Computed values

Within r²SCAN, Ru (Fm-3m) (in biaxial tension in (100), equal strains in the plane, free along its normal) (remark: run without spin, though a magnetic state lies lower at the highest stress; past the first instability in r2SCAN) is found to have a stiffness of the softest long-wavelength acoustic wave (at 6% biaxial strain) of 112.6 GPa and a stiffness of the softest long-wavelength acoustic wave (at 10% biaxial strain) of 48.6 GPa.